HSE06 ΔSCF on r²SCAN geometries run on amorphous In-Zn mixed oxide with a molar In-to-Zn ratio of 2:1, In atom (neighbours O at 2.07, 2.11, 2.21 and 2.24 Å; H at 1.75 Å; nearest metal Zn at 3.25 Å; 1.75 Å from the defect) at an O vacancy holding two H (charge 0; as two H on metals; the missing O was bonded to 4 In; nearest metals In at 2.1 Å, In at 2.3 Å, In at 2.4 Å, In at 2.8 Å and Zn at 3.7 Å) (remark: not checked against measurements; a learned potential made the glass) finished: In 3d chemical shift in binding energy, referenced to the average of all In sites in the defect-free film = 0.00 eV
HSE06 ΔSCF on r²SCAN geometries run on a-InGaZnO (In:Ga:Zn = 3:2:1), In atom (with a share of the trapped electrons; neighbours O at 2.10, 2.15, 2.20 and 2.30 Å; nearest metal In at 2.84 Å; 2.21 Å from the defect) at an O vacancy holding one H (charge -1; as H on metal; the missing O was bonded to 1 In, 1 Ga and 1 Zn; nearest metals Zn at 1.9 Å, Ga at 1.9 Å, In at 2.2 Å, Ga at 3.2 Å and In at 3.7 Å) (remark: not checked against measurements; a learned potential made the glass; metals trap two of the electrons, and in HSE06 such forms are almost never as stable as charge +1; without the cell's charged background, about 0.2 eV higher per unit of positive charge) finished: In 3d chemical shift in binding energy, referenced to the average of all In sites in the defect-free film = -0.41 eV